Calculated properties

1. C12H12Br2N2Zn (0 1 -2) surface (P-1, #2), terminated by Br over H: r²SCAN+rVV10 energy of occupied surface states above the valence band maximum 0.26 eV, mean tensile surface stress (τ11 + τ22)/2 0.2 N/m